Calculated properties

r2SCAN + T-matrix and Boltzmann transport run on zinc indium gallium oxide ZnInGaO4 in R3m, rhombohedral, vacant O lattice site, ordered cell, site: O (nearest neighbors 3 Ga, 1 Zn), charge state: +2, carrier scattering excluded, directional avg. (remark: this method missed its lab check on dopants that give free carriers; the defect's scattering is probably a little low; the change in the bonds probably reaches beyond the atoms calculated; the real, disordered material conducts heat much less well; a lower structure may have been missed; this charge state may not be the stable one) finished: lattice thermal conductivity at room temperature for a defect concentration of 1 × 10¹⁷ cm⁻³ = 24.8 W/(m·K), phonon heat conductivity for 1 × 10¹⁸ defects per cubic centimetre at room temperature = 24.7 W/(m·K), lattice thermal conductivity at room temperature for a defect concentration of 1 × 10¹⁹ cm⁻³ = 24.0 W/(m·K), lattice heat conductivity for 1 × 10²⁰ defects per cubic centimetre at room temperature = 19.7 W/(m·K), phononic thermal conductivity at room temperature with 1 × 10²¹ defects per cubic centimetre = 10.8 W/(m·K)
DFT-PBEsol run on hydroxylated (101) face of α-cristobalite SiO2 with 4.9 OH nm⁻² present as single silanols, band of the bend of CH bonded to two C and Hf (mixed with the C-C stretch of CH bonded to two C and Hf; the 3rd highest in wavenumber of 6 such; 2 modes per cell) at the reacting site after the step O-Hf(C5H5)(NMe2)2* → O-HfH(C5H5)(NMe2)* + MeN=CH2 (earlier: HfCp(NMe2)3 binds at O-H and loses NMe2 as HNMe2), 1.6 nm² surface cell (remark: not checked against measurements; the product may have lower forms) finished: absolute IR intensity A per cell (E-field perpendicular to the surface) = 14 km/mol